{"compound": "OH-terminated amorphous HfO2 (6.7 OH nm⁻²)", "system": "reaction O-H* + GaMe3 → O-GaMe2* + CH4 (GaMe3 = trimethylgallium) at a full inhibitor layer of (dimethylamino)trimethylsilane (bound by SiMe3(NMe2) + H* → SiC3H9* + C2H7N; 2.5 per nm²), less one molecule per cell,, 1.19 nm² periodic slab, gas held at 10 Pa", "method": "transition-state theory on rev-vdW-DF2//r²SCAN+rVV10", "remark": "not checked against measurements; one patch of a glass that a learned potential made; with estimated vibrations", "log10(r_net / s⁻¹) per site at 150 °C, competing reactions neglected": 3.7, "log10(r_net / s⁻¹) per site at 250 °C, competing reactions neglected": 2.6, "log10(r_net / s⁻¹) per site at 350 °C, competing reactions neglected": 1.9}
{"compound": "clean (100)-oriented TiN surface", "system": "reaction Ru(cymene)(chd) → Ru(chd)* + cymene* (Ru(cymene)(chd) = (1,3-cyclohexadiene)(p-cymene)ruthenium) at a full inhibitor layer of butanethiol (bound by BuSH → C4H9S* + ½ H2; 5.6 per nm²), less one molecule per cell,, 1.78 nm² periodic slab, gas held at 10 Pa", "method": "transition-state theory on r²SCAN+rVV10", "remark": "not checked against measurements; a surface atom is drawn up, over an unknown barrier; from a constrained structure, not a true saddle; its electronic state is in doubt; the final products' energy is unknown; the reference layer relaxed to a lower form; with estimated vibrations", "log10(r_net / s⁻¹) per site at 150 °C, competing reactions neglected": -73.8, "log10(r_net / s⁻¹) per site at 250 °C, competing reactions neglected": -60.1, "log10(r_net / s⁻¹) per site at 350 °C, competing reactions neglected": -50.9}
{"compound": "clean Cu(111)", "system": "reaction Ru(acac)2(CO)2 → Ru(acac)(CO)2* + acac* (Ru(acac)2(CO)2 = bis(acetylacetonato)dicarbonylruthenium) at a full inhibitor layer of aniline (bound by aniline → C6H6N* + ½ H2; 5.4 per nm²), less one molecule per cell,, 1.48 nm² periodic slab, gas held at 10 Pa", "method": "transition-state theory on r²SCAN+rVV10", "remark": "not checked against measurements; a higher saddle may lie on the way; a product has no bond to the surface, and might desorb; a surface atom is drawn up, over an unknown barrier; an unconfirmed saddle; the inhibitors move aside, over an unknown barrier; the product can fall back, so it assumes a further step that takes 1 s; with estimated vibrations", "log10(r_net / s⁻¹) per site at 150 °C, competing reactions neglected": -33.7, "log10(r_net / s⁻¹) per site at 250 °C, competing reactions neglected": -30.0, "log10(r_net / s⁻¹) per site at 350 °C, competing reactions neglected": -27.4}
{"compound": "clean W(110)", "system": "reaction CH3S* + H2O → MeSH + OH* at a full inhibitor layer of methanethiol (bound by MeSH → CH3S* + ½ H2; 8.1 per nm²), 1.48 nm² periodic slab, gas held at 10 Pa", "method": "transition-state theory on optB88-vdW//r²SCAN+rVV10", "remark": "r2SCAN+rVV10 missed its lab check on layers' densities and losses; a higher saddle may lie on the way; other bonds change too; the loss may only thin the layer", "log10(r_net / s⁻¹) per site at 150 °C, competing reactions neglected": -14.1, "log10(r_net / s⁻¹) per site at 250 °C, competing reactions neglected": -11.3, "log10(r_net / s⁻¹) per site at 350 °C, competing reactions neglected": -9.4, "log10(r_net / s⁻¹) per site at 450 °C, competing reactions neglected": -8.0}
{"compound": "amorphous SiO2 with 4.1 OH per nm²", "system": "reaction [C6H5O]* + HfCl4 → Cl* + [C6H5O]HfCl3 at a full inhibitor layer of phenol (bound by phenol + OH* → C6H5O* + H2O; 4.1 per nm²), less one molecule per cell,, 1.45 nm² cell, gas at 10 Pa", "method": "transition-state theory on ωB97M-V//r²SCAN+rVV10", "remark": "not checked against measurements; an unconfirmed saddle; one patch of a glass that a learned potential made; the slab has a lower form; with estimated vibrations", "log10(r_net / s⁻¹) per site at 150 °C, competing reactions neglected": -8.1, "log10(r_net / s⁻¹) per site at 250 °C, competing reactions neglected": -6.8, "log10(r_net / s⁻¹) per site at 350 °C, competing reactions neglected": -5.9}
{"compound": "clean Ru(0001)", "system": "reaction [C4H7O2]* + Ru(tmm)(CO)3 → [C4H7O2]Ru(tmm)(CO)2* + CO (Ru(tmm)(CO)3 = tricarbonyl(trimethylenemethane)ruthenium) at a full inhibitor layer of butanoic acid (bound by nPrCOOH → C4H7O2* + ½ H2; 6.3 per nm²), 1.57 nm² periodic slab, gas held at 10 Pa", "method": "transition-state theory on optB88-vdW//r²SCAN+rVV10", "remark": "not checked against measurements; from a constrained structure, not a true saddle; the final products' energy is unknown; with estimated vibrations", "log10(r_net / s⁻¹) per site at 150 °C, competing reactions neglected": -62.8, "log10(r_net / s⁻¹) per site at 250 °C, competing reactions neglected": -51.0, "log10(r_net / s⁻¹) per site at 350 °C, competing reactions neglected": -43.0}